Q: What does r2SCAN give for tetragonal ScRh$_{2}$Sb (#139)?
A: The reflectance (450 nm) is 46 %, the reflectance (550 nm) is 52 %, the reflectance (633 nm) is 54 % and the reflectance (650 nm) is 54 %.

Q: What does r2SCAN give for cubic Ru$_{2}$GaSn (#225)?
A: The reflectance (450 nm) is 44 %, the reflectance (550 nm) is 48 %, the reflectance (633 nm) is 40 % and the reflectance (650 nm) is 39 %.

Q: What does r2SCAN give for monoclinic Y$_{4}$SnSeS$_{2}$ (#10)?
A: The reflectance (450 nm) is 35 %, the reflectance (550 nm) is 34 %, the reflectance (633 nm) is 35 % and the reflectance (650 nm) is 35 %.

Task: estimate the r2SCAN result for monoclinic AuZn$_{2}$Ga (#11).
Answer: reflectance (450 nm) 72 %, reflectance (550 nm) 70 %, reflectance (633 nm) 69 % and reflectance (650 nm) 69 %

Task: estimate the r2SCAN result for L12 VIr$_{3}$.
Answer: reflectance (450 nm) 71 %, reflectance (550 nm) 66 %, reflectance (633 nm) 66 % and reflectance (650 nm) 67 %

Task: estimate the r2SCAN result for orthorhombic La$_{4}$Au$_{3}$Ga (#25).
Answer: reflectance (450 nm) 48 %, reflectance (550 nm) 59 %, reflectance (633 nm) 60 % and reflectance (650 nm) 59 %

Q: What does r2SCAN give for cubic Dy$_{4}$MgRh (#216)?
A: The reflectance (450 nm) is 57 %, the reflectance (550 nm) is 57 %, the reflectance (633 nm) is 54 % and the reflectance (650 nm) is 55 %.

Q: What does r2SCAN give for tetragonal ZrPd$_{6}$Al (#123)?
A: The reflectance (450 nm) is 65 %, the reflectance (550 nm) is 61 %, the reflectance (633 nm) is 58 % and the reflectance (650 nm) is 59 %.